Computed values

We ran r²SCAN+rVV10 on monoclinic Er(OH)<sub>2</sub>Cl (space group P2<sub>1</sub>/m) and found that its elastic stiffness constant C<sub>44</sub> is 34.6 GPa, its elastic stiffness constant C<sub>55</sub> is 18.7 GPa, its elastic stiffness constant C<sub>66</sub> is 59.7 GPa, its elastic stiffness constant C<sub>15</sub> is -17.6 GPa, its elastic stiffness constant C<sub>25</sub> is 9.8 GPa and its elastic stiffness constant C<sub>35</sub> is -6.6 GPa.
When orthorhombic Sr<sub>2</sub>Cu<sub>5</sub>Al<sub>5</sub> (space group Amm2) is calculated with DFT-r2SCAN, the elastic stiffness constant C<sub>11</sub> is 148 GPa, the elastic stiffness constant C<sub>12</sub> is 30.7 GPa, the elastic stiffness constant C<sub>13</sub> is 62.2 GPa, the elastic stiffness constant C<sub>22</sub> is 127 GPa, the elastic stiffness constant C<sub>23</sub> is 50.8 GPa and the elastic stiffness constant C<sub>33</sub> is 116 GPa.